Crystal  Space group  Case  Theory  Remark  Result
TiSn3SSe7  Pm  -  r2SCAN+D3(BJ)  -  unit cell dimension a 6.537 Å; lattice constant b 3.747 Å; c-axis lattice parameter 12.24 Å
Pt2Cu  -  thin film exposing the (001) face, ca. 11 Å thick, outermost platinum exchanged for aluminum  PBEsol  -  work function φ 4.61 eV
HfMoSi4  P4/mmm  neutral Mo vacancy, 24-atom cell  BEEF-vdW  -  mean density of states in a window of roughly ±0.4 eV centred on E_F 0.390 states/eV per atom
tetragonal Mg14InBi  P4/mmm  -  r2SCAN  -  mean density of states in a window of roughly ±0.4 eV centred on E_F 0.391 states/eV per atom
monoclinic FeCoPt2  Cm  (010) surface plane, 5.4 Å thick film  PBEsol  -  work function φ 4.83 eV
orthorhombic Ta4Ga2C  Pbam  -  GAM  doubtful: it includes the strain energy of another functional's geometry  heat of formation -0.23 eV per atom
L12 Pt3Ag  Pm-3m  -  PBEsol  -  mean density of states in a window of roughly ±0.4 eV centred on E_F 0.882 states/eV per atom
Cu2ZrTe3  C2/m  -  PBEsol  -  average bond length from Zr to its 9 closest atoms 2.921 Å